KAlAs$_{2}$S$_{5}$ [P1] by HSE06 => calculated band gap 2.6 eV
CuGePS [Pca2$_{1}$] by HSE06 => calculated band gap 1.4 eV
In$_{6}$IrO$_{12}$ [R-3] by HSE06 => calculated band gap 1.9 eV
KNa$_{2}$VO$_{4}$ [I-42m] by HSE06 => calculated band gap 5.5 eV
TeS [P3$_{2}$21] by HSE06+D3 => calculated band gap 1.0 eV
BeSe [P63/mmc] by HSE06 => calculated band gap 1.0 eV [observed: BeSe (F-43m): band gap 4.2 eV]
TaSeCl [P31m] by vdW-DF-cx => calculated band gap 0.6 eV
NaScSe2 [R-3m] by HSE06 => calculated band gap 2.2 eV
Sr$_{5}$Ag$_{6}$Hg(AsO$_{4}$)$_{6}$ [P-1] by r²SCANh => calculated band gap 2.4 eV
Cs$_{2}$HfI$_{4}$Br$_{2}$ [P4$_{2}$/mnm] by r²SCAN+rVV10 => calculated band gap 2.7 eV
InVO$_{4}$ [Cmcm] by HSE06 => calculated band gap 4.7 eV
InMo$_{3}$O$_{6}$ [P-62m] by r²SCAN => calculated band gap 0.0 eV
TiAlO3F [P42/m, No. 84] by HSE06 => calculated band gap 4.0 eV
Zr$_{5}$Pb$_{2}$B$_{8}$ [P-6m2] by r²SCAN => calculated band gap 0.0 eV
Ba2Pt [Pnma] by r²SCAN => calculated band gap 0.0 eV
ZrPdAu$_{2}$ [Pmmn] by HSE06 => calculated band gap 0.0 eV
Li$_{2}$Sr$_{3}$Y$_{2}$Mg$_{11}$N$_{12}$ [C2/m] by r²SCAN => calculated band gap 2.6 eV
Li12Cu10Te11 [C2] by DD-r²SCANH with spin-orbit coupling => calculated band gap 2.0 eV
CdZnSn$_{2}$O$_{6}$ [R-3] by r²SCAN => calculated band gap 2.0 eV
Tl$_{3}$BiI$_{6}$ [P2$_{1}$/c] by DD-RSH-CAM with spin-orbit coupling => calculated band gap 2.6 eV
Ge2Si17 [R3] by HSE06 => calculated band gap 1.1 eV
Sr$_{3}$Cd$_{2}$As$_{2}$S$_{2}$ [R-3m] by DD-RSH-CAM with spin-orbit coupling => calculated band gap 2.0 eV
Hg$_{3}$CdS$_{4}$ [I-42m] by HSE06 => calculated band gap 0.8 eV
Y$_{3}$AsS$_{3}$ [Pm-3m] by HSE06 => calculated band gap 1.1 eV